threefold-coordinated Ge with two O and one Ge neighbours and an unpaired dangling bond, near the GeO<sub>2</sub>/Ge(001) interface (model 2), 1.1 Å into the amorphous GeO2 from interface 1, total charge 0, reaction: Ge-H + H2O → Ge-OH + H2 by HSE06 (remark: one path at one site in one model; an end point may not be fully relaxed; more than one step, with one saddle converged; not checked against measurements) => E<sub>TS</sub> − [E(neutral passivated site) + E(H<sub>2</sub>O, gas)] 1.46 eV
a Si dangling bond (backed by three O) near the interface of SiO2 on Si(001), 3.1 Å into the amorphous SiO2 from interface 1, total charge 0, reaction: Si-Cl + H2O → Si-OH + HCl by r²SCAN (remark: one path at one site in one model; the top is that of the reactants' approach, before the bond breaks; not checked against measurements) => E<sub>TS</sub> − [E(neutral passivated site) + E(H<sub>2</sub>O, gas)] 0.54 eV
a Si dangling bond (backed by three Si) near the interface of HfSiO4 on Si(001), 0.5 Å into the Si from interface 2, the lower (001) face of Si against HfSiO4, total charge 0, reaction: Si-Cl + H2O → Si-OH + HCl by HISS (remark: one path at one site in one model; more than one step, with one saddle converged; not checked against measurements) => E<sub>TS</sub> − [E(neutral passivated site) + E(H<sub>2</sub>O, gas)] 0.93 eV